First-principles data

With r2SCAN, we obtain for rhombohedral CaTiO₃ (R3̄) (temperature: 600) a four-phonon (4ph) share of scattering among the phonons responsible for heat transport at 600 K from the Peierls–Boltzmann equation in r2SCAN of 9 % and a thermal-conductivity-weighted median phonon mean free path at 600 K from r2SCAN BTE calculations of 16.4 nm.
Calculations on xenotime YPO4 (I41/amd) (temperature: 600) with r2SCAN yield a four-phonon (4ph) share of scattering among the phonons responsible for heat transport at 600 K from the Peierls–Boltzmann equation in r2SCAN of 12 % and a thermal-conductivity-weighted median phonon mean free path at 600 K from r2SCAN BTE calculations of 19.5 nm.
Calculations on rhombohedral BeTiO₃ (R3c) (temperature: 600) with r2SCAN yield a four-phonon (4ph) share of scattering among the phonons responsible for heat transport at 600 K from the Peierls–Boltzmann equation in r2SCAN of 19 % and a thermal-conductivity-weighted median phonon mean free path at 600 K from r2SCAN BTE calculations of 2.6 nm.